Relaxed structures from a DFT study of Al on Ga's site at the As core of the 90° Shockley partial in GaAs (F-43m)

They can include metastable forms and reference structures, such as a clean host or a free molecule. Learned potentials proposed many of the starting structures, and made any amorphous part.

The defect in the dipole's cell (AlAs288Ga287, charge -2), relaxed in r2SCAN:
576
Lattice="19.6274 -19.6999 0.0151 21.968 19.6999 -0.0305 0 0 16.0337" pbc="T T T"
As 20.412 -16.831 0.017
Ga 22.704 -16 0.015
As 15.672 -13.542 0.008
As 22.613 -13.541 0.012
Ga 17.992 -12.718 0.013
Ga 24.896 -12.677 0.005
As 17.968 -10.255 0.011
As 10.977 -10.245 0.013
As 24.875 -10.234 0.007
Ga 20.289 -9.436 0.012
As 20.332 -6.977 0.015
As 27.204 -6.984 0.01
Ga 29.51 -6.194 0.026
Ga 8.596 -6.114 0.016
Ga 15.707 -6.143 0.006
Ga 22.652 -6.149 0.016
As 8.505 -3.657 0.018
As 15.837 -3.686 0.003
As 22.782 -3.69 0.02
As 29.562 -3.744 0.02
Ga 3.811 -2.864 0.013
Ga 18.199 -2.871 0.015
Ga 25.11 -2.861 0.022
As 18.541 -0.427 0.017
Ga 1.095 0.409 0.03
Ga 20.87 0.414 0.017
As 35.43 2.83 -0.015
As 21.142 2.865 0.011
As 14.354 3.001 -0.003
Ga 30.571 3.641 0.04
Ga 16.637 3.748 0.009
Ga 23.475 3.7 0.014
Ga 37.746 3.694 -0.011
As 30.591 6.123 0.004
As 16.708 6.182 0.009
As 23.582 6.157 0.007
Ga 19.002 6.989 0.003
Ga 25.913 6.972 0.01
Ga 32.93 6.966 -0.018
As 12.128 9.422 -0.003
As 19.024 9.434 0.002
As 25.947 9.435 0.001
Ga 14.437 10.185 0.009
Ga 21.321 10.264 -0.006
Ga 28.272 10.26 0.007
As 14.424 12.612 0.028
As 21.283 12.717 -0.013
As 28.248 12.726 -0.008
Ga 23.584 13.544 -0.015
As 23.479 15.997 -0.024
Ga 31.879 -3.045 0.143
As 3.444 -0.415 0.08
Ga 7.909 0.4 0.062
Ga 13.882 0.618 0.279
As 32.426 -0.654 0.521
Ga 11.64 0.611 1.309
As 34.708 -0.668 1.548
Ga 12.179 -6.052 1.944
As 12.242 -3.569 1.854
As 10.963 2.933 1.9
As 16.948 -16.863 2.015
Ga 19.247 -16.007 2.024
As 19.153 -13.549 2.016
As 26.04 -13.5 1.994
Ga 14.458 -12.76 2.015
Ga 21.46 -12.72 2.016
As 14.464 -10.272 2.009
As 21.439 -10.263 2.014
As 28.303 -10.245 1.997
Ga 30.607 -9.48 2.014
Ga 9.815 -9.391 2.027
Ga 16.797 -9.441 2.018
Ga 23.743 -9.424 2.016
As 30.603 -7.051 2.028
As 16.845 -6.971 2.024
As 23.786 -6.972 2.018
As 9.829 -6.897 2.015
Ga 19.184 -6.156 2.022
Ga 26.094 -6.146 2.017
As 5.026 -3.669 2.025
As 19.319 -3.695 2.029
As 26.21 -3.694 2.027
Ga 35.131 -3.072 1.96
Ga 21.663 -2.859 2.024
Ga 28.529 -2.891 2.044
Ga 14.686 -2.811 1.985
As 22.003 -0.412 2.015
As 28.817 -0.438 2.038
Ga 17.498 0.406 2.041
Ga 24.381 0.415 1.998
As 4.23 2.873 2.002
As 17.714 2.864 2.011
As 24.642 2.868 2.007
Ga 34.103 3.586 1.987
Ga 20.018 3.694 2.015
Ga 27.018 3.656 2.025
Ga 6.483 3.758 1.964
Ga 13.206 3.822 1.974
As 20.127 6.15 2.008
As 27.088 6.132 2.007
As 34.084 6.085 1.975
As 13.266 6.241 2.006
Ga 29.437 6.937 2.035
Ga 8.697 7.023 1.952
Ga 15.572 6.984 2.013
Ga 22.436 6.984 2.009
As 15.581 9.417 2.022
As 22.472 9.443 2.002
As 29.462 9.428 2.009
Ga 17.87 10.242 2.006
Ga 24.787 10.271 2.001
As 17.833 12.686 2.001
As 24.762 12.731 1.993
Ga 20.116 13.529 1.99
Ga 27.079 13.57 1.999
As 20.006 15.974 1.981
Ga 22.282 16.815 1.976
As 21.942 19.265 1.984
Ga 32.912 -6.345 2.066
As 32.901 -3.94 2.13
Ga 7.345 -2.789 2.064
As 15.207 -0.401 2.066
Ga 4.643 0.423 2.067
Ga 39.222 0.364 2.056
As 31.672 2.802 2.064
As 7.03 -0.336 2.205
Ga 31.097 0.4 2.267
As 11.752 -0.361 3.637
Al 34.793 0.295 3.823
Ga 11.191 -2.751 3.915
As 37.897 -0.438 3.921
Ga 9.851 3.808 3.928
As 9.842 6.239 3.946
As 20.428 -16.833 4.016
Ga 22.717 -15.993 4.022
As 15.625 -13.623 4.011
As 22.618 -13.538 4.017
Ga 17.953 -12.764 4.015
Ga 24.91 -12.701 4.012
As 10.977 -10.267 4.023
As 17.955 -10.291 4.015
As 24.884 -10.248 4.015
Ga 20.277 -9.456 4.016
Ga 13.3 -9.396 4.004
Ga 27.182 -9.421 4.006
As 20.332 -6.994 4.018
As 27.212 -6.976 4.019
As 13.324 -6.904 3.984
Ga 22.65 -6.151 4.02
Ga 29.516 -6.172 4.03
Ga 15.681 -6.114 4.024
Ga 8.673 -6.001 4.025
As 36.256 -3.752 4.019
As 22.787 -3.697 4.021
As 15.78 -3.647 4.035
As 8.7 -3.493 4.03
Ga 3.781 -2.877 4.016
Ga 18.164 -2.854 4.026
Ga 25.112 -2.858 4.036
As 3.439 -0.423 4.017
As 25.442 -0.417 4.029
Ga 1.113 0.405 3.995
Ga 20.869 0.414 4.034
As 35.259 2.749 3.974
As 14.28 2.869 3.961
As 21.154 2.866 4.013
As 7.568 3.002 3.992
Ga 37.654 3.581 3.971
Ga 16.577 3.679 4.008
Ga 23.49 3.696 4.013
As 16.68 6.134 4.014
As 23.595 6.16 4.006
Ga 32.929 6.935 4.002
Ga 12.132 7.027 4.007
Ga 18.98 6.958 4.01
Ga 25.927 6.984 4.007
As 19.011 9.41 4.005
As 12.128 9.453 4.012
As 25.969 9.456 4
Ga 14.44 10.203 4.035
Ga 21.308 10.251 4.004
Ga 28.301 10.299 4.006
As 21.271 12.704 3.995
As 28.307 12.785 3.996
Ga 16.684 13.505 4.006
Ga 23.571 13.532 3.993
As 23.456 15.983 3.983
Ga 18.87 16.889 3.969
As 29.581 -3.73 4.06
Ga 31.876 -2.924 4.107
As 32.296 -0.506 4.134
As 18.519 -0.411 4.083
Ga 14.05 0.394 4.052
Ga 27.811 0.356 4.148
As 28.148 2.821 4.052
Ga 30.555 3.578 4.115
As 30.593 6.079 4.061
As 14.424 12.627 4.063
Ga 8.069 0.612 4.29
Ga 10.307 0.603 5.329
Ga 39.197 0.353 5.853
As 10.936 2.927 5.908
As 16.924 -16.871 6.003
Ga 19.231 -16.019 6.008
As 19.145 -13.557 6.018
As 26.041 -13.496 6.028
Ga 14.481 -12.734 6.01
Ga 21.454 -12.727 6.019
As 14.474 -10.257 6.002
As 21.433 -10.268 6.021
As 28.312 -10.243 6.006
Ga 30.61 -9.453 6.026
Ga 9.813 -9.396 6.026
Ga 16.805 -9.44 6.014
Ga 23.737 -9.427 6.014
As 16.852 -6.976 6.012
As 23.78 -6.975 6.023
As 30.609 -7.022 6.038
As 9.827 -6.903 6.026
Ga 19.187 -6.16 6.017
Ga 12.174 -6.056 6.007
Ga 26.089 -6.148 6.022
As 5.002 -3.699 6.011
As 19.319 -3.705 6.015
As 26.206 -3.706 6.035
As 12.229 -3.568 6.006
Ga 21.658 -2.869 6.018
Ga 35.115 -2.935 6.037
Ga 7.306 -2.81 6.013
Ga 28.488 -2.794 6.04
As 21.979 -0.422 6.025
Ga 24.303 0.422 6.012
As 4.227 2.878 6.012
As 17.692 2.859 6.017
As 24.62 2.874 6.022
Ga 34.156 3.649 6.015
Ga 13.227 3.716 5.974
Ga 20.012 3.68 6.012
Ga 26.982 3.697 6.03
Ga 6.49 3.762 6.02
As 20.123 6.141 6.012
As 34.125 6.126 6.01
As 13.253 6.166 5.993
As 27.071 6.161 6.02
Ga 8.705 7.017 5.965
Ga 15.553 6.958 6.018
Ga 22.435 6.971 6.009
Ga 29.419 6.961 6.038
As 15.575 9.398 6.033
As 22.469 9.43 6.005
As 29.455 9.444 6.016
Ga 17.868 10.224 6.007
Ga 24.784 10.256 6.004
As 17.839 12.667 5.996
As 24.752 12.714 5.995
Ga 20.115 13.534 5.996
Ga 27.067 13.546 5.993
As 20.005 15.984 5.974
Ga 22.283 16.824 5.985
As 21.959 19.278 5.965
Ga 32.902 -6.252 6.072
As 32.888 -3.823 6.127
Ga 14.641 -2.784 6.061
As 29.088 -0.452 6.054
As 34.88 -0.489 6.09
As 6.75 -0.4 6.094
Ga 4.468 0.414 6.052
Ga 17.321 0.413 6.079
As 31.841 2.764 6.145
As 14.926 -0.334 6.203
Ga 32.481 0.348 6.405
As 10.199 -0.386 7.638
Ga 10.816 -2.774 7.913
Ga 27.748 0.364 7.878
Ga 9.867 3.777 7.928
As 20.414 -16.832 8.016
Ga 22.705 -16 8.022
As 15.671 -13.541 8.02
As 22.614 -13.541 8.023
Ga 17.99 -12.718 8.024
Ga 24.897 -12.676 8.018
As 10.971 -10.26 8.034
As 17.965 -10.257 8.024
As 24.877 -10.232 8.021
Ga 13.306 -9.429 8.01
Ga 20.285 -9.438 8.025
Ga 27.18 -9.425 8.01
As 13.352 -6.952 7.989
As 20.325 -6.981 8.028
As 27.205 -6.982 8.025
Ga 22.643 -6.152 8.025
Ga 29.508 -6.183 8.041
Ga 8.596 -6.115 8.031
Ga 15.702 -6.147 8.019
As 36.256 -3.811 8.009
As 8.505 -3.658 8.032
As 15.831 -3.69 8.016
As 22.762 -3.698 8.03
As 29.555 -3.738 8.04
Ga 3.812 -2.865 8.027
Ga 18.192 -2.876 8.024
Ga 25.08 -2.858 8.016
As 18.529 -0.431 8.025
As 25.388 -0.415 8.019
As 38.285 -0.44 7.985
Ga 1.103 0.408 8.024
Ga 20.851 0.414 8.012
Ga 36.008 0.411 7.97
As 28.124 2.824 8.023
As 35.429 2.829 8.006
As 7.624 2.883 7.999
As 21.138 2.864 8.022
As 14.355 3 8.011
Ga 16.639 3.745 8.021
Ga 23.472 3.698 8.021
Ga 37.741 3.698 7.989
As 30.581 6.083 8.04
As 9.837 6.212 7.963
As 16.71 6.18 8.022
As 23.581 6.156 8.02
Ga 32.915 6.944 8.008
Ga 12.135 6.991 7.993
Ga 19.004 6.986 8.016
Ga 25.91 6.976 8.025
As 12.131 9.422 8
As 19.025 9.432 8.014
As 25.946 9.437 8.015
Ga 14.43 10.214 8.033
Ga 21.322 10.262 8.009
Ga 28.272 10.259 8.021
As 21.284 12.714 7.999
As 28.248 12.725 8.006
Ga 16.699 13.456 8.004
Ga 23.585 13.543 8
As 23.48 15.996 7.987
Ga 18.868 16.795 7.996
As 3.45 -0.415 8.091
Ga 7.908 0.401 8.073
Ga 30.527 3.582 8.084
As 14.409 12.65 8.062
Ga 31.865 -3.028 8.197
Ga 13.885 0.617 8.292
As 32.372 -0.645 8.717
Ga 11.641 0.611 9.323
As 34.695 -0.616 9.754
As 12.242 -3.569 9.87
As 10.963 2.933 9.915
As 16.978 -16.822 10.018
Ga 19.279 -15.99 10.027
As 19.165 -13.536 10.027
As 26.039 -13.504 10.007
Ga 14.46 -12.755 10.026
Ga 21.469 -12.716 10.027
As 14.461 -10.269 10.023
As 21.438 -10.261 10.027
As 28.304 -10.254 10.009
Ga 30.615 -9.502 10.02
Ga 9.812 -9.389 10.041
Ga 16.797 -9.44 10.031
Ga 23.74 -9.429 10.028
As 30.609 -7.079 10.026
As 16.839 -6.971 10.039
As 23.771 -6.979 10.029
As 9.828 -6.896 10.031
Ga 19.177 -6.158 10.034
Ga 26.077 -6.162 10.025
Ga 12.179 -6.053 9.959
As 5.03 -3.667 10.038
As 19.303 -3.698 10.044
As 26.167 -3.71 10.025
Ga 35.113 -3.029 10.007
Ga 21.641 -2.863 10.032
Ga 28.474 -2.91 10.038
Ga 14.686 -2.813 10.001
As 28.706 -0.451 9.972
As 21.925 -0.413 10.04
Ga 24.262 0.428 10.007
Ga 39.32 0.427 9.993
As 4.228 2.872 10.013
As 17.713 2.86 10.026
As 24.615 2.873 10.03
Ga 34.137 3.565 10.006
Ga 20.017 3.69 10.029
Ga 26.99 3.675 10.03
Ga 6.482 3.755 9.977
Ga 13.207 3.821 9.989
As 20.127 6.146 10.022
As 27.074 6.145 10.03
As 34.087 6.07 10.003
As 13.265 6.24 10.019
Ga 29.426 6.94 10.046
Ga 8.698 7.016 9.965
Ga 15.573 6.98 10.025
Ga 22.435 6.982 10.023
As 15.583 9.415 10.031
As 22.473 9.44 10.016
As 29.459 9.431 10.025
Ga 17.875 10.231 10.022
Ga 24.787 10.272 10.017
As 17.844 12.674 10.017
As 24.764 12.732 10.008
Ga 20.126 13.517 10.008
Ga 27.081 13.572 10.012
As 20.025 15.967 9.996
Ga 22.299 16.81 9.995
As 21.995 19.268 10.008
Ga 32.899 -6.307 10.114
Ga 7.348 -2.788 10.079
As 15.207 -0.402 10.083
Ga 4.649 0.424 10.078
Ga 17.499 0.403 10.057
As 31.682 2.758 10.128
As 32.866 -3.883 10.216
As 7.034 -0.335 10.219
Ga 30.969 0.383 10.422
As 11.753 -0.36 11.654
Ga 35.714 0.409 11.838
Ga 11.193 -2.75 11.932
As 38.103 -0.429 11.917
Ga 9.849 3.804 11.944
As 20.435 -16.826 12.033
Ga 22.724 -15.996 12.038
As 15.67 -13.547 12.026
As 22.613 -13.544 12.033
Ga 17.993 -12.723 12.03
Ga 24.904 -12.72 12.028
As 10.977 -10.26 12.038
As 17.969 -10.263 12.031
As 24.863 -10.274 12.03
Ga 27.159 -9.473 12.02
Ga 13.302 -9.392 12.02
Ga 20.288 -9.443 12.032
As 20.329 -6.986 12.034
As 27.159 -7.042 12.029
As 13.324 -6.901 12
Ga 29.47 -6.328 12.03
Ga 22.643 -6.154 12.032
Ga 15.681 -6.113 12.042
Ga 8.674 -5.997 12.041
As 29.455 -3.916 12.023
As 36.252 -3.774 12.025
As 22.761 -3.7 12.034
As 8.702 -3.489 12.047
Ga 3.794 -2.878 12.034
Ga 18.162 -2.856 12.048
Ga 25.077 -2.873 12.028
As 3.46 -0.422 12.038
As 25.331 -0.419 12.026
Ga 1.146 0.42 12.017
Ga 27.639 0.395 11.964
As 14.279 2.869 11.979
As 21.143 2.868 12.036
As 35.413 2.852 11.988
As 7.564 3 12.009
Ga 16.578 3.674 12.024
Ga 23.474 3.704 12.031
Ga 37.749 3.692 11.984
As 16.681 6.128 12.026
As 9.84 6.236 11.962
As 23.589 6.166 12.028
Ga 32.93 6.944 12.015
Ga 12.133 7.018 12.023
Ga 18.982 6.95 12.026
Ga 25.919 6.994 12.026
As 12.128 9.443 12.028
As 19.016 9.4 12.02
As 25.966 9.463 12.02
Ga 14.443 10.184 12.046
Ga 21.313 10.243 12.021
Ga 28.298 10.307 12.019
As 21.281 12.698 12.012
As 28.307 12.791 12.011
Ga 16.697 13.477 12.022
Ga 23.58 13.529 12.011
As 23.47 15.982 12.001
Ga 18.865 16.817 11.983
As 15.778 -3.647 12.054
As 18.504 -0.411 12.113
Ga 14.052 0.394 12.071
Ga 20.845 0.416 12.073
As 28.134 2.829 12.055
Ga 30.561 3.604 12.127
As 30.587 6.097 12.076
As 14.433 12.608 12.073
Ga 31.674 -3.054 12.212
Ga 8.068 0.612 12.308
As 31.138 -0.65 12.722
Ga 10.306 0.602 13.347
As 28.87 -0.613 13.82
As 34.812 -0.48 13.865
Ga 39.261 0.412 13.944
As 10.933 2.927 13.926
As 16.952 -16.831 14.027
Ga 19.262 -16.004 14.037
As 19.154 -13.545 14.039
As 26.037 -13.502 14.047
Ga 14.503 -12.709 14.033
Ga 21.462 -12.726 14.04
As 21.43 -10.269 14.039
As 28.307 -10.256 14.025
As 14.483 -10.238 14.022
Ga 9.814 -9.388 14.04
Ga 16.815 -9.428 14.035
Ga 23.732 -9.441 14.033
As 16.857 -6.967 14.032
As 23.76 -6.991 14.039
As 9.828 -6.897 14.043
Ga 19.193 -6.155 14.039
Ga 26.066 -6.195 14.038
Ga 12.176 -6.053 14.026
As 5.005 -3.699 14.032
As 19.323 -3.7 14.039
As 26.133 -3.75 14.041
As 12.23 -3.565 14.025
Ga 28.436 -3.018 14.014
Ga 21.663 -2.866 14.046
Ga 35.094 -2.947 14.006
Ga 7.309 -2.809 14.032
As 4.224 2.878 14.035
As 17.69 2.86 14.039
As 24.612 2.882 14.04
Ga 13.225 3.715 13.993
Ga 20.009 3.681 14.037
Ga 26.969 3.697 14.029
Ga 34.229 3.685 14.031
Ga 6.488 3.758 14.04
As 20.12 6.141 14.034
As 13.251 6.165 14.014
As 27.07 6.162 14.034
As 34.148 6.152 14.014
Ga 15.555 6.946 14.032
Ga 8.703 7.006 13.985
Ga 22.432 6.973 14.032
Ga 29.412 6.982 14.048
As 15.581 9.382 14.042
As 22.47 9.431 14.027
As 29.452 9.459 14.029
Ga 17.874 10.211 14.022
Ga 24.784 10.257 14.025
As 17.852 12.654 14.01
As 24.755 12.715 14.016
Ga 20.126 13.525 14.011
Ga 27.069 13.547 14.012
As 20.021 15.982 13.991
Ga 22.299 16.823 14
As 21.989 19.282 13.978
Ga 30.61 -9.478 14.05
As 30.606 -7.051 14.057
Ga 32.909 -6.302 14.081
As 32.884 -3.874 14.13
Ga 14.642 -2.784 14.082
As 6.752 -0.399 14.116
As 21.984 -0.419 14.058
Ga 4.472 0.415 14.079
Ga 17.318 0.414 14.109
Ga 24.306 0.434 14.052
As 31.903 2.82 14.129
As 14.924 -0.333 14.226
Ga 32.575 0.427 14.348
As 10.199 -0.386 15.657
Ga 35.964 0.406 15.807
Ga 10.816 -2.774 15.932
Ga 9.866 3.776 15.948
Ga 13.313 -9.42 16.031
Ga 27.18 -9.429 16.029
As 13.357 -6.945 16.009
As 36.26 -3.813 15.981
As 25.517 -0.418 15.99
As 38.249 -0.438 15.983
Ga 27.914 0.417 15.992
As 7.623 2.882 16.02
As 28.176 2.863 16.007
As 9.835 6.211 15.985
Ga 12.132 6.99 16.017
Ga 16.703 13.45 16.005
Ga 18.869 16.798 15.997
